DFT results

[LAK on r²SCAN geometries] a-In–Ga–Zn–O with cation ratio In:Ga:Zn = 2:3:1, Ga atom (bonded to 4 O; to 5 O without the defect; 3.14 Å from the defect) at interstitial H (charge -1; as a hydroxyl; nearest metals In at 2.6 Å, Ga at 2.6 Å, In at 2.7 Å, Ga at 2.8 Å and In at 2.8 Å) (remark: such values missed their lab check; a learned potential made the glass; metals trap two of the electrons, and in HSE06 such forms are almost never as stable as charge +1; includes a lasting rearrangement of the glass): gallium-71 quadrupolar coupling C_Q = -15.7 MHz
[r²SCAN+rVV10] Gd substituting for Ga at the 180° domain wall on (21-30) in wurtzite GaN, IDB* wall with one kink per 2.5 unit cells, moving by kink propagation, q = 0, wall area per defect 87 Å² (remark: not checked against measurements): energy of attraction between the defect and the domain wall (negative if they repel) = 0.141 eV, energy difference between the two domains (absolute value) = 0.000 eV
[rev-vdW-DF2] Ru(Me-amd)2(CO)2 adsorbed on Ru(0001) precovered with 5.0 CH3 per nm², 1.59 nm² cell, Me-amd: N,N'-dimethylacetamidinate: longest carbon-carbon bond length in the adsorbate = 1.50 angstrom, intra-adsorbate Ru–C bond length = 2.04 angstrom, intra-adsorbate C–O bond length = 1.27 angstrom
[harmonic transition-state theory on r²SCAN+rVV10//rev-vdW-DF2] surface reaction Pt(CO)2_ads → Pt(CO)_ads + CO_ads over Pt(111) (remark: the same calculation in rev-vdW-DF2 missed its lab check on barriers): log10 of the rate constant of the forward reaction in s⁻¹ at 200 °C = 11.2, log10 of the rate constant of the forward reaction in s⁻¹ at 300 °C = 11.5, log10 of the rate constant of the forward reaction in s⁻¹ at 400 °C = 11.7, 300 °C reverse rate constant per site at unit coverages, log10(k/s⁻¹) = 9.7
[LAK on r²SCAN geometries] Cu-substituted ZnSe (F-43m, Zn-site dopant fraction 6.25%, dopant concentration 1.4×10²¹ cm⁻³), regularly spaced neutral dopants, constrained to the pristine r2SCAN cell, no SO coupling (remark: not checked against measurements; its carriers are neither clearly free nor bound; the valence band edge is ill-defined): Ē(Cu d, majority spin, VB) − E_VBM = -0.30 eV, bottom of the majority-spin Cu d level in the valence band (above the valence band edge) = -0.57 eV, copper d band top in the valence band, majority spin, above the valence band edge = 0.07 eV, percentage filling of the majority-spin Cu-d level within the valence band = 100 %, share on Cu of the majority-spin Cu d level in the valence band = 37 %
[DFT-PBEsol] amorphous Mo36Si54C10, melt-quenched (remark: some light atoms bonded to each other; a learned potential made the glass): typical distance from C to the nearest atom of the same element = 3.12 angstrom, C-to-closest-Mo separation (typ.) = 2.07 angstrom, C-to-closest-Si separation (typ.) = 1.98 angstrom, typical distance from Mo to the nearest atom of the same element = 2.89 angstrom, Mo-to-closest-Si separation (typ.) = 2.47 angstrom, typical distance from Si to the nearest atom of the same element = 2.45 angstrom
[r²SCAN+rVV10//rev-vdW-DF2] reaction WCl6(g) + (CH3)3CNH2(g) → W(s) + CH3CCH(g) + HCN(g) + 6 HCl(g) (remark: this method missed its lab check, putting depositions too far uphill): E_elec(products) − E_elec(reactants) = 7.11 eV, reaction free energy ΔG(T = 200 °C, pi = 1 bar for each gas) = 2.05 eV, reaction free energy ΔG(T = 300 °C, pi = 1 bar for each gas) = 1.16 eV, reaction free energy ΔG(T = 400 °C, pi = 1 bar for each gas) = 0.27 eV
[r²SCAN on HSE06 geometries] α-Al2O3 [R-3c], F on O's site next to N on O's site, charge +1, spin 1/2, about C1 symmetry, nucleus: Al with 4 O at 1.78 to 1.94 Å and 1 N at 1.88 Å, 1.88 Å from the atom with the most spin (remark: the isotropic part lacks core polarization): isotropic hyperfine parameter a for ²⁷Al = -30.5 MHz, ²⁷Al anisotropic hyperfine constant b (A∥ = a + 2b) = 1.15 MHz
[DFT-HSE06] zircon-type HfSiO4, point defect Cd_{Si} (remark: this charge state isn't settled): minimum Cd–O interatomic distance in charge state +3 = 2.02 angstrom, off-center displacement of Cd (charge state +3) = 1.76 angstrom
[RPBE on rescaled r²SCAN geometries] Nb3Al [Pm-3n], free-standing 0.2 nm thick (100) film, 1 atomic layer, both faces Al/Nb-terminated (remark: functionals differ widely on its moments): density of states at the Fermi level = 1.42 states/(eV atom)
[rev-vdW-DF2] one B dopant atom occupying a lattice site in the surface plane of FM Ni(111) (remark: this method missed its lab check on pure metals): ΔE for host + BH3(g) → host with B replacing one Ni + 3/2 H2(g) + Ni(s, ferromagnetic) = -0.84 eV, E_segr from a like site at 4.0 Å depth to this site (negative if exothermic) = -0.45 eV
[DFT-r2SCAN] a-In–Ga–Zn–O with cation ratio In:Ga:Zn = 3:2:1, Ga atom (bonded to 4 O; 3.91 Å from the defect) at interstitial H (charge -1; as H on metal; nearest metals In at 1.8 Å, In at 1.9 Å, Ga at 2.9 Å, Ga at 3.0 Å and Ga at 3.1 Å) (remark: such values missed their lab check; a learned potential made the glass; usually not the lowest form at this charge; includes a lasting rearrangement of the glass): gallium-71 quadrupolar coupling C_Q = 32.0 MHz, quadrupolar asymmetry parameter ηQ = 0.29
[r²SCAN-D4//ωB97X-D3(BJ)] homogeneous gas-phase protolytic reaction between PtHF5 and H2 producing PtH2F4 and HF (remark: the same calculation in ωB97M-V missed its lab check on activation energies; DFT didn't confirm the whole path; a species has a lower, rearranged form; strong spin-orbit coupling is left out): TS enthalpy at 298 K vs. separated reactants (triplet path, step 2 of 2) = -67.2 kJ mol⁻¹
[LAK on r²SCAN geometries] a-GaZnO (Ga:Zn = 1:2), O atom (bonded to 3 Ga at 1.85 to 1.89 Å), sample 4, generated by quenching, no defect introduced (remark: such values missed their lab check; a learned potential made the glass): ¹⁷O C_Q = 5.38 MHz
[r²SCAN molecular dynamics] bare α-quartz SiO2(0001), closed by siloxane bridges, one impact of a neutral 25 eV Ne atom, incident along the normal, aimed at a point 0.1 Å from the highest Si atom, on a line that passes 1.57 Å from O at the top and 1.51 Å from O 0.1 Å below the top, slab at 0 K, depths below the host's highest atom, negative above it (remark: one trajectory, not a mean): projectile nearest-neighbour distance after 0.8 fs = 3.10 angstrom, projectile nearest-neighbour distance after 5 fs = 2.56 angstrom, projectile nearest-neighbour distance after 9.3 fs = 2.01 angstrom, projectile nearest-neighbour distance after 14.5 fs = 1.33 angstrom, projectile nearest-neighbour distance after 17.5 fs = 1.18 angstrom, projectile nearest-neighbour distance after 27 fs = 1.97 angstrom
[ωB97X-D3(BJ)] the gas-phase ligand exchange SiH2I2 + SiF4 → SiHFI2 + SiHF3: entropy of reaction at 298 K and 1 bar = 19.4 J/(mol K), ΔZPE of reaction = 0.6 kJ mol⁻¹